Crystal  Space group  Case  Method  Result
tetragonal Ni₄Ir  #87  -  GGA-PBEsol  transverse speed of sound in a polycrystal 2.967 km/s; elastic Debye temperature 442.3 K
monoclinic Al₂InP₃  #9  (0 1 0)-oriented surface, 17.8 Å film  HSE  calculated smallest direct gap 2.344 eV